Computed values

formula; symmetry; method; result
Ti8Si2CN3; Cm; DFT (r2SCAN); "mean N–neighbor distance (6 nearest neighbors) 2.117 Å; mean C–neighbor distance (6 nearest neighbors) 2.134 Å"
yttrium scandium hafnium nitride YSc₂Hf₃N₆; C2/m, no. 12; DFT (r2SCAN); mean N–neighbor distance (6 nearest neighbors) 2.287 Å